{"compound": "ordered Al₀.₅Ga₀.₅Sb", "space_group": "P-4m2, no. 115", "method": "PET-OMat-S (machine-learned potential)", "bulk modulus K [GPa]": 48}
{"compound": "Ta1 V4", "space_group": "C2/m, no. 12", "method": "PET-OMAD-S (machine-learned potential)", "bulk modulus K [GPa]": 167}
{"compound": "Al2 Ga1 In1 N2 P2", "space_group": "Pm, no. 6", "method": "MACE-MPA-0 (machine-learned potential)", "bulk modulus K [GPa]": 102}
{"compound": "Co3 Mn3 Si2", "space_group": "R-3m, no. 166", "method": "SevenNet-0 (machine-learned potential)", "bulk modulus K [GPa]": 148}
{"compound": "In2PSb", "space_group": "P3m1", "method": "GGA-PBE", "bulk modulus K [GPa]": 45}
{"compound": "SnGe2SeTe2", "space_group": "P3m1", "method": "PET-OMAD-S (machine-learned potential)", "bulk modulus K [GPa]": 40}
{"compound": "Al1 In1 N3 Sc1", "space_group": "P3m1, no. 156", "method": "SevenNet-0+D3(BJ) (machine-learned potential)", "bulk modulus K [GPa]": 189}
{"compound": "Al2 As8 Ga5 In1", "space_group": "Cm, no. 8", "method": "MACE-MPA-0 (machine-learned potential)", "bulk modulus K [GPa]": 66}